Simulation summary

| Formula | Symmetry | experiment | Theory | Remark | Formation energy [eV/atom] |
|---|---|---|---|---|---|
| Cd$_{6}$TeS$_{5}$ | Cm | - | rVV10 | - | -0.53 |
| ReHfSe$_{2}$Te$_{2}$ | P$\bar{6}$m2 | - | DFT-LDA | - | -0.27 |
| CuRuHf$_{2}$ | Fm$\bar{3}$m | - | RPA@r2SCAN | - | -0.38 |
| Li$_{2}$RbOCl | P4/mmm | - | PBEsol+D3(BJ) | - | -1.73 |
| ordered AgHgScTe$_{0.5}$S$_{2.5}$ | P1 | - | DFT (PBEsol) | - | -0.73 |
| NiCuGe$_{3}$O$_{8}$ | Cm | - | DFT (r2SCAN) | - | -1.49 |
| Li2ZnSnSTe3 | Cm | - | optB88-vdW | - | -0.73 |
| HgSn$_{3}$S$_{4}$ | Cmmm | - | DFT-LDA | - | -0.40 |
| In$_{2}$AgS$_{3}$I | Cm | - | r2SCAN+SOC | - | -0.66 |
| CoNiCd2 | P4/mmm | - | DFT (PBEsol) | - | 0.22 |
| Be3Hg3S4Se2 | P3m1 | - | DFT-LDA | doubtful: it includes the strain energy of another functional's geometry | -0.48 |
| ZnKSb | P6$_{3}$/mmc | - | DFT (PBEsol) | - | -0.37 |
| GaPd$_{5}$Y | P4/mmm | - | DFT (r2SCAN) | - | -0.74 |
| chalcopyrite copper gallium telluride | - | formation enthalpy -168.2 kJ/mol | r2SCAN+SOC | - | -0.34 |
| Sn$_{3}$Cu$_{2}$Sc$_{3}$ | P$\bar{6}$2m | - | PET-OMat-S (machine-learned potential) | - | -0.48 |
| InZr$_{4}$Sc | Cmmm | - | hybrid DFT (HSE06) | - | -0.19 |
| CoTi$_{3}$Zr$_{3}$Se$_{2}$ | P$\bar{6}$2m | - | vdW-DF2 | - | -0.60 |
| Mg2Zn3S3Te2 | R3m | - | hybrid DFT (HSE06) | doubtful: it includes the strain energy of another functional's geometry | -0.95 |
| BaSrCu2S2F2 | P4mm | - | PET-MAD-S 1.6 (machine-learned potential) | - | -2.32 |
| ordered Ta$_{0.5}$Nb$_{1.5}$BC | Cm | - | DFT (r2SCAN) | - | -0.38 |
| ordered Sr$_{2}$SnSi$_{0.5}$Ge$_{1.5}$ | Cm | - | DFT (r2SCAN) | - | -0.60 |
| PdCoMn$_{4}$Ta$_{6}$ | I4/mmm | - | optB88-vdW | doubtful: it includes the strain energy of another functional's geometry | -0.20 |
| GaPSSe$_{3}$ | P1 | - | DFT (PBEsol) | - | -0.30 |
| Fe$_{4}$As$_{3}$PTe$_{4}$ | P1 | - | MACE-MPA-0 (machine-learned potential) | - | -0.24 |
| SnCdCu$_{2}$Se$_{2}$S$_{2}$ | Fmm2 | - | hybrid DFT (HSE06) | - | -0.52 |
| Sc$_{2}$YLa$_{3}$Se$_{3}$S$_{3}$ | Cm | - | DFT (r2SCAN) | - | -2.19 |
| ordered In$_{1.5}$Ga$_{0.5}$S$_{2}$Te | Cm | - | DFT (PBEsol) | - | -0.49 |
| In4BN2Sb3 | R3m | - | hybrid DFT (HSE06) | - | 0.18 |
| CoIr3Sb4Se4 | R3 | - | MS-PBEl | - | -0.39 |
| Cd2Hg2SeS2Te | Pm | - | PET-MAD-S 1.6 (machine-learned potential) | - | -0.48 |
| LiHfPtAl | F-43m | - | DFT (r2SCAN) | - | -0.97 |
| InAg$_{5}$ | R32 | - | hybrid DFT (HSE06) | - | -0.06 |